Q: What does r2SCAN + spin-orbit coupling give for KRhSeS (space group R3m)?
A: The valence spin splitting is 33 meV and the conduction spin splitting is 12 meV.

Q: What does r2SCAN+rVV10 give for Y3Sb2As (space group I4/mmm)?
A: The reflectance (450 nm) is 37 %, the reflectance (550 nm) is 38 %, the reflectance (633 nm) is 38 % and the reflectance (650 nm) is 38 %.

Q: What does r2SCAN+U+rVV10 shifted to the HSE06 gap give for KMo2O2Cl7 (space group C2/c)?
A: The onset of direct absorption at 1 per μm is 3.13 eV, the calculated onset above band gap is 0.49 eV, the onset of direct absorption at 10 per μm is 4.05 eV, the direct absorption at 589 nm is 0.00 per μm and the efficiency of an ideal solar cell 0.5 μm thick by direct absorption is 2.1 %.

Q: What does r2SCAN+rVV10 give for RaAsH (space group R3m)?
A: The electron density of states mass is 1.1 m_e, the effective density of conduction states at 300 K is 3.1e+19 per cm³, the distance to the next conduction band is 2.76 eV, the hole mass is 0.52 m_e, the hole density of states mass is 0.91 m_e and the effective density of valence states at 300 K is 2.2e+19 per cm³.

Q: What does DFT-r2SCAN give for Zr2TiN3 (space group I4/mmm)?
A: The resistivity times mean free path along worst axis is 14.5 ×10⁻¹⁶ Ω m².

Task: estimate the DFT-r2SCAN result for LaAgIn2 (space group Cmcm).
Answer: formation energy -0.50 eV/atom

Task: estimate the r2SCAN+U result for (VO)2P2O7 (space group Pbcn).
Answer: mean spins with what they induce (V) 1 μB

Task: estimate the DFT-r2SCAN result for CaPtP (space group P-6m2).
Answer: field gradient Vzz (Ca) -0.91 ×10²¹ V/m², field gradient's asymmetry (Ca) 0.00, quadrupole coupling size (Ca) 0.893 MHz, highest NQR line (Ca) 0.191 MHz, field gradient Vzz (P) -1.79 ×10²¹ V/m² and field gradient's asymmetry (P) 0.00